Cu3P (P63cm)
functional: r2SCAN meta-GGA
states at the Fermi level per eV per atom of its element (Cu 3d): 0.031
states at the Fermi level per eV per atom of its element (P 3p): 0.13